DFT results

Formula; Symmetry; System; Method; Remark; Result
hexagonal lanthanum(III) oxide; -; Cl incorporated on the O sublattice (Cl_O) (4-fold site), substitution level 1/18; rev-vdW-DF2; doubtful: it includes the strain energy of another functional's geometry; substitution energy E_sub 4.77 eV
Sn2GeSSe5; Cm, monoclinic; isolated sheet, 1 ML; r²SCAN+D3(BJ); -; formation energy per atom -0.29 eV atom⁻¹
CuH2AsO4; Pna21; neutral O vacancy (site 1 of 4), 32-atom cell, from the pure elements; SevenNet-l3i5 (machine-learned potential); -; defect formation energy 1.25 eV
Mn2Co2N; Cmmm; O substituting for N, 1 in 5; DFT-PBEsol; -; "average DOS within approximately ±0.4 eV of the Fermi level 0.813 states/eV per atom; spin polarization near E_F 19.64 %; total magnetic moment per cell 34.51 μB; largest single-site spin moment (m_max) 2.291 μB"
CaCdS2O8(010) surface; Amm2, orthorhombic; 6.9 Å slab; DFT-PBEsol; -; "⟨d_NN⟩ 1.616 angstrom; slab thickness between the outermost nuclei 5.821 angstrom; minimum atomic pair distance r_min 1.459 angstrom"
ScAl; R-3m, rhombohedral; Zn incorporated on the Al sublattice (Zn_Al), biaxial ε_∥ = +4.5% on (111), doping level 1/16; DFT-PBEsol; -; average DOS within approximately ±0.4 eV of the Fermi level 0.593 states/eV per atom
RbNaH2O2; Pm, monoclinic; -; DFT-PBEsol; -; "unit-cell edge length a 4.206 angstrom; b 4.027 angstrom; lattice parameter c 5.922 angstrom"
Zn3Si2GeN6; P31m; (10-10) surface, 9.4 Å film; DFT (LDA); -; computed band gap 0.79 eV
B2CTe; R3m, rhombohedral; isolated sheet, 1 ML; r²SCAN+rVV10+SOC; doubtful: it includes the strain energy of another functional's geometry; formation energy per atom 0.82 eV atom⁻¹
GeSi5N8; Pm, monoclinic; Al incorporated on the Si sublattice (Al_Si) (site 3 of 5), substitution level 1/10; DFT-PBEsol; -; substitution energy E_sub 1.38 eV
Sn2Si2S2Te3Se3; -; sheet; DFT-PBEsol; -; "average DOS within approximately ±0.4 eV of the Fermi level 0.226 states/eV per atom; E_mix (reference: SnSiSSe3 and SnSiSTe3 sheets of the same type) 8.869 meV atom⁻¹"
Ta4SeS; P4mm, tetragonal; Br incorporated on the S sublattice (Br_S), substitution level 1/4; DFT-PBEsol; -; "unit-cell edge length a 3.315 angstrom; lattice parameter c 10.89 angstrom; average distance from the dopant site to its 5 nearest neighbors 3.108 angstrom; relative change in mean atomic volume 14.27 %"
WMo(100) surface; Cmmm, orthorhombic; 9.5 Å slab; DFT-PBEsol; -; average DOS within approximately ±0.2 eV of the Fermi level 1.036 states/eV per atom
Mg5CdO6; C2/m, monoclinic; neutral Mg vacancy (V_Mg) (site 1 of 3), 24 atoms per supercell; PBE0; doubtful: the step to a band edge, which was taken from another method's bands, may not hold here; computed E_LUMO − E_HOMO 0.000 eV
NiCoB2(001) surface; P21/m, monoclinic; 10.7 Å slab; DFT-PBEsol; -; WF 4.70 eV
Sc2AlN3; P-3m1, trigonal; neutral Sc-on-Al antisite (Sc_Al), 24 atoms per supercell; DFT-PBEsol; -; "mean radial displacement of the defect's first coordination shell (positive outward) 0.063 angstrom; maximum change in position of a host atom 0.065 angstrom"